| formula | space group | functional | result |
|---|---|---|---|
| Dy3NiGaSe7 | P63 | r²SCAN | ab-plane hole mass 1.8 m₀; c-axis hole mass m_h,c 4.6 m₀ |
| RhRb4SCl12 | P4/mmm | r2SCAN+rVV10 | total magnetic moment per atom 0.0 μB/atom |
| Fe2Mn3Ge3 | P63/mcm | r²SCAN | mean atomic volume 14 Å^3/atom |
| YN | P63/mmc | r²SCAN | m_e* (DOS) 0.67 m₀; CB effective density of states at 300 K 1.4e+19 cm⁻³; energy separation between the two lowest conduction bands 0.78 eV; hole effective mass 0.41 m₀; m_dh* 0.58 m₀; effective density of states for holes at T = 300 K 1.1e+19 cm⁻³ |
| ScCaH5 | C2/c | r²SCAN | main component V_zz of the EFG tensor at Ca -1.47 ×10²¹ V/m²; η of the EFG at Ca 1; Ca NQCC (absolute value) 1.45 MHz; maximum calcium nuclear quadrupole resonance (NQR) frequency 0.278 MHz; main component V_zz of the EFG tensor at Sc 3.22 ×10²¹ V/m²; η of the EFG at Sc 0.21 |
| Ga2Au2Ba3 | Immm | r²SCAN | 5p orbital population per Ba atom (occupied states) 6.0; occupied Ba 5p band centre relative to E_F -14.18 eV; 5d orbital population per Au atom (occupied states) 9.8; occupied Au 5d band centre relative to E_F -4.66 eV; 4s orbital population per Ga atom (occupied states) 1.5; occupied Ga 4s band centre relative to E_F -6.03 eV |
| SnCuSr | P-6m2 | r²SCAN | Im ε_inter at ħω = 3 eV 6.4; Im ε_inter at ħω = 5 eV 4.9 |
| NpHgLiO5 | C2/c | HSE | calculated E_g^dir 2.67 eV; calculated band gap including spin-orbit coupling 2.28 eV; calculated min. direct gap (incl. SOC) 2.28 eV |